| formula | symmetry | functional | bulk over shear modulus | longitudinal sound speed [km/s] | transverse sound speed [km/s] | mean sound speed [km/s] | Debye temperature [K] | minimum lattice thermal conductivity [W/(m K)] |
|---|---|---|---|---|---|---|---|---|
| InAg4Y3S8 | R-3m | r2SCAN+rVV10 | 4.67 | 4.25 | 1.74 | 1.97 | 213 | 0.57 |